Calculations on Mo3Co3Al2 (space group R32) with DFT-PBEsol yield a K0 of 217 GPa. Calculations on Ta2SiGe3 (space group Amm2) with PET-OMat-S (machine-learned potential) yield a K0 of 147 GPa. With DFT-PBEsol, we obtain for SnSi6C7 (space group R3) a K0 of 207 GPa. With MACE-MPA-0 (machine-learned potential), we obtain for AuRhO2 (space group P6_3/mmc) a K0 of 141 GPa. Calculations on TaCuZn2 (space group P4mm) with PET-OMat-S (machine-learned potential) yield a K0 of 120 GPa. With PET-OMat-S (machine-learned potential), we obtain for Si4GeCSn2 (space group Pm) a K0 of 74 GPa. Calculations on CrTiZrN3 (space group I4mm) with DFT-PBEsol yield a K0 of 253 GPa. With DFT-PBEsol, we obtain for Pd2AuTe6 (space group P-31m) a K0 of 75 GPa.